Simulation summary

compound  system  method  adhesion energy between the two layers [J/m²]
MoS2  sheet, two layers, parallel, S over S  MACE-MPA-0+D3(BJ) (machine-learned potential)  0.397
PbI2  sheet, two layers, parallel, I over Pb  MACE-MPA-0+D3(BJ) (machine-learned potential)  0.183
InGaSeTe  isolated sheet, two layers, parallel, Te over In  PBE+D3(BJ)  0.300
gallium monotelluride  isolated sheet, two layers, turned 180°, Te over Ga  PET-OMat-S+D3(BJ) (machine-learned potential)  0.291
Sb2SeTe2  sheet, two layers, turned 180°, Se over Sb  PBE+D3(BJ)  0.425
InTe  sheet, two layers, parallel, Te over a hollow  PBE+D3(BJ)  0.303
zirconium disulphide  isolated sheet, two layers, parallel, S over a deeper S  PBE+D3(BJ)  0.388
cadmium dichloride  isolated sheet, two layers, parallel, Cl over Cl  PBE+D3(BJ)  0.121